Q: What does PBEsol+DMFT give for Li_Si in FeSi-type RuSi [P213, #198] (1 in 16)?
A: The maximum long-time d-shell magnetic moment in the paramagnetic phase is 0.087 μB and the largest instantaneous d-electron local moment is 1.432 μB.

Task: estimate the r2SCAN result for the (010) surface plane of Fe2CoNi3 [Cmmm, #65] (15.7 Å film).
Answer: density of electronic states g(E) within roughly 0.2 eV on either side of the Fermi level 0.653 states/eV per atom, electron spin polarization in an energy window around E_F -57.52 % and maximum atom-resolved spin moment 3.263 μB

Q: What does r2SCAN+rVV10 give for CsInVCl6 [P312] (remark: not the ground state)?
A: The electron effective mass is 0.91 m₀.

Q: What does PBEsol give for the (001) surface of NaRuBi2O6 [P21/c] (4.0 Å film) (remark: not the ground state)?
A: The surface formation energy is 0.8 J m⁻².

Q: What does r2SCAN give for BaCu2P2 [I4/mmm, #139]?
A: The ΔE_f is -0.6 eV atom⁻¹.

Q: What does PBEsol give for the (101) surface plane of Ti5WRu4 [P4/mmm, #123] (9.0 Å film)?
A: The surface formation energy is 3.1 J m⁻².

Q: What does TM give for the (100) surface of TlSbO4 [Cmmm] (3.4 Å film)?
A: The work function Φ is 6.2 eV.

Task: estimate the MACE-MPA-0 (machine-learned potential) result for Cd2Al3InO8 [R-3m, #166].
Answer: volume per atom 12 Å³/atom

Task: estimate the rMS-RPBEl result for Pt5Ni [Cmmm, #65].
Answer: density of electronic states g(E) within roughly 0.2 eV on either side of the Fermi level 1.321 states/eV per atom, electron spin polarization in an energy window around E_F -29.49 % and maximum atom-resolved spin moment 1.032 μB

Q: What does r2SCAN+rVV10 give for Ta_Sn (next to 4 S and 2 Se) in Nb2Sn3S6Se4 [P1, #1] (1 in 6) (remark: doubtful: it includes the strain energy of another functional's geometry)?
A: The substitutional energy is -1.6 eV.

Q: What does HSE06 give for the (001) surface plane of Ba2GeO4 [I4/mmm, #139] (12.9 Å film)?
A: The electron affinity χ is 0.6 eV.

Task: estimate the MS1 result for the (100) surface plane of Na4GaI5 [C2/m, #12] (6.6 Å film) (remark: doubtful: it includes the strain energy of another functional's geometry).
Answer: surface formation energy 0.3 J m⁻²

Task: estimate the PET-OMat-S (machine-learned potential) result for V_C[0] (next to 6 Ti) in Hf2Ti3Al2C3 [R-3m, #166] (40-atom cell, from the pure elements).
Answer: ΔE_f 3.0 eV

Task: estimate the PET-MAD-S 1.6 (machine-learned potential) result for Pt_Rh[0] in Ca6RhPt [P-31c, #163] (32-atom cell, from the pure elements).
Answer: ΔE_f -1.4 eV

Task: estimate the r2SCAN result for MoRh4Pt4 [I4/mmm, #139].
Answer: lattice constant a 8.194 Å, unit-cell parameter c 3.894 Å, theoretical density 16.36 g cm⁻³, mean distance to the closest neighbouring atom 2.704 Å and shortest interatomic distance d_min 2.687 Å

Task: estimate the OFR2 result for In_Al in TiAuAl [I4mm, #107] (1 in 9) (remark: doubtful: it includes the strain energy of another functional's geometry).
Answer: substitutional energy 0.7 eV

Q: What does PET-OMAD-S (machine-learned potential) give for SrCaPt2Al6 [Amm2, #38]?
A: The volume per atom is 20 Å³/atom.

Task: estimate the PBEsol result for LiSc2NbN4 [Fmm2] (remark: doubtful).
Answer: hole effective mass (harmonic mean over directions) 0.888 m₀

Q: What does HSE06 give for Y4In3GaAl8 [I4/mmm, #139]?
A: The density of electronic states g(E) within roughly 0.4 eV on either side of the Fermi level is 0.310 states/eV per atom and the ΔE_mix vs. P4/mmm YGaAl2 and P4/mmm YInAl2 is 3.407 meV per atom.

Task: estimate the PBEsol result for Nb3MoCoNiCu2 [Pmm2, #25].
Answer: volume per atom 14 Å³/atom

Q: What does PET-OMAD-S (machine-learned potential) give for Ca_La (12-fold site) in La5Cu2Bi [I4/mcm, #140] (1 in 20) (remark: doubtful: the cells may differ in a second way, such as a distortion that only some of them made, so their differences needn't come from the stated change)?
A: The substitutional energy is 0.0 eV.

Q: What does r2SCAN+rVV10 give for V_Ni[0] in KNa2NiO2 [I4/mmm, #139] (30-atom cell, from the pure elements) (remark: doubtful: the cells may be in different spin or electronic states, so their differences needn't come from the stated change)?
A: The ΔE_f is 0.3 eV.

Task: estimate the HSE06 result for a neutral C vacancy (site 3 of 4) in Ta2TiC3 [P-3m1] (48-atom cell, from the pure elements) (remark: doubtful: it includes the strain energy of another functional's geometry).
Answer: ΔE_f 0.9 eV

Q: What does r2SCAN give for V_Hg[0] (site 2 of 2) in Hg2Zn4S5Se [P3m1, #156] (36-atom cell, from the pure elements)?
A: The ΔE_f is 2.4 eV.

Task: estimate the r2SCAN result for Ga_i[0] in InGa3Al2P6 [C222, #21] (24-atom cell).
Answer: theoretical energy of the lowest unoccupied state relative to the highest occupied state 0.000 eV

Task: estimate the PBEsol result for ZrCu2Sn [P63/mmc].
Answer: density of electronic states g(E) within roughly 0.4 eV on either side of the Fermi level 0.301 states/eV per atom

Task: estimate the PET-OMat-S (machine-learned potential) result for MgV4AlC2 [P-6m2].
Answer: polycrystalline shear modulus in the Voigt-Reuss-Hill approximation 87.40 GPa, Young's modulus E in the Hill approximation 214.2 GPa, stiffness matrix element C11 262.4 GPa, stiffness matrix element C12 65.72 GPa, stiffness matrix element C13 70.42 GPa and stiffness matrix element C33 231.9 GPa

Q: What does PBEsol give for a (11-20) film of ScMoC2 (about 8 Å thick (on the ordered crystal's own axes), with Y for the outermost Sc)?
A: The mean distance to the closest neighbouring atom is 2.017 Å, the distance between the outermost atomic planes is 6.708 Å and the nearest-neighbor distance between a substituted site and the rest of the film is 2.381 Å.

Q: What does PBEsol give for a neutral O interstitial in BaSrSe2O6 [R-3] (30-atom cell, from the pure elements)?
A: The ΔE_f is -0.8 eV.

Task: estimate the r2SCAN result for Al_As[0] (site 2 of 4) in In5AlAs4Sb2 [P1, #1] (24-atom cell, from the pure elements).
Answer: ΔE_f 2.4 eV

Task: estimate the PBEsol+D3(BJ) result for SrCaAg [I4mm, #107].
Answer: density of electronic states g(E) within roughly 0.2 eV on either side of the Fermi level 0.886 states/eV per atom and mean Fermi velocity ⟨v_F⟩ 4.121 10⁵ m/s

Q: What does Hartree-Fock give for Ti_La (site 1 of 2) in triclinic La2W2O9 (1 in 4)?
A: The theoretical largest gap near E_F is 12.53 eV and the theoretical energy of the lowest unoccupied state relative to the highest occupied state is 12.53 eV.